Simulation summary

compound, space group, functional, result
hexagonal ScMg2Zn6, P6/mmm, DFT (r2SCAN), width of the energy range where the principal components of Re ε differ in sign 0.00 eV; average imaginary part of the interband relative permittivity (800–2500 nm) 52
monoclinic FePd13, C2/m, DFT (r2SCAN), ΔEf 0.0 eV/atom